Task: estimate the HSE06 result for Na2P2S6 (P21/m).
Answer: computed band-gap energy 3.15 eV

Task: estimate the HSE06 result for PaPb2Rb3S6 (C2/m).
Answer: computed band-gap energy 2.68 eV